Simulation summary

When the recoil ejection of SiF from the surface of F-modified H-Si(110) (originally one H on each top Si, 2.4 F/nm² in place of H) (whole SiF group kicked along the outward surface normal, 3 Si–Si bonds to the surface, group's Si atom 1.31 Å below the topmost atom, 1.25 nm² cell, 0 K) is calculated with r2SCAN molecular dynamics (remark: not checked against measurements), the outward translational energy of desorbed SiF (estimated, 10.07 eV recoil) is 0.52 eV.